{"compound": "double perovskite NbInCa2O6", "system": "300 K", "method": "r²SCAN", "wavenumber below which vibrational modes carry 50% of the heat current [cm-1]": 66, "wavenumber below which vibrational modes carry 90% of the heat current [cm-1]": 199}